WC gives a neutral vacant Si site (next to 4 Si) in a sheet of Si<sub>2</sub>Te (24-atom cell) (remark: doubtful) a work function Φ of 4.3 eV.
HISS gives a two-dimensional (2D) nanosheet of GaGeSe (R-3m) (2 layers) a theoretical electronic band gap of 1.6 eV.
HSE gives La-site Sr in RhLaP (I4<sub>1</sub>md) (1 in 10) a near-Fermi-level density of states (DOS, window half-width ≈ 0.4 eV) of 0.417 states/eV per atom.
r²SCAN predicts that the Sn<sub>6</sub>Cu<sub>4</sub>AuCo(100) surface (C2/m) (18.7 Å film) has a surface energy of 1.1 J/m^2.
GGA-PBEsol gives Y<sub>3</sub>AsS<sub>2</sub> (Immm) (remark: without LO-TO splitting) a highest phonon wavenumber at q = 0 (without LO–TO splitting) of 282 1/cm.
r²SCAN gives the (100) surface of D022 VAl3 (I4/mmm) (5.6 Å film) (remark: doubtful: it includes the strain energy of another functional's geometry) a surface energy of 2.0 J/m^2.
HSE06+D3(BJ) gives Se-site Sn in 1T-platinum diselenide (1 in 18) a near-Fermi-level density of states (DOS, window half-width ≈ 0.4 eV) of 0.076 states/eV per atom.
GGA-PBEsol predicts that Si<sub>2</sub>CSn (Fmm2) has a theoretical electronic band gap of 0.0 eV.
DD-PBE0 predicts that a neutral vacant Al site in Al<sub>2</sub>Ga<sub>6</sub>As<sub>7</sub>Sb (Pmm2) (32-atom cell) (remark: doubtful) has a theoretical largest energy gap near the Fermi level of 0.670 eV, a total spin moment m<sub>s</sub> of the cell of 0.246 μB and a largest local spin magnetic moment μ<sub>spin</sub> of 0.028 μB.
HSE gives VPd12 (Im-3) a formation energy of -0.1 eV/atom.
HISS gives potassium hydrogen selenite (P-1) a theoretical minimum direct band gap of 6.718 eV.
GGA-PBEsol gives a neutral vacant Co site (site 1 of 3) in Ni<sub>5</sub>Co<sub>3</sub> (Pmm2) (32-atom cell, Co-rich) a formation energy of 1.8 eV.
HSE predicts that AlTiSiN (P63mc) has a theoretical electronic band gap of 0.0 eV.
PET-MAD-S 1.6 (machine-learned potential) predicts that YLa<sub>4</sub>Ca (P4/mmm) (remark: without LO-TO splitting) has a highest phonon wavenumber at q = 0 (without LO–TO splitting) of 131 1/cm.
r²SCAN predicts that Cs-site Ba in YbCsCl<sub>3</sub> (R-3m) (1 in 7) (remark: doubtful) has a theoretical largest energy gap near the Fermi level of 0.852 eV and a theoretical ε(lowest unoccupied) − ε(highest occupied) of 0.000 eV.
r²SCAN gives Sc substituting for Ta in TaFeCo4 (F-43m) (1 in 4) a near-Fermi-level density of states (DOS, window half-width ≈ 0.4 eV) of 0.954 states/eV per atom, a spin polarization near E<sub>F</sub> of -55.70 %, a total spin moment m<sub>s</sub> of the cell of 35.55 μB and a largest local spin magnetic moment μ<sub>spin</sub> of 3.070 μB.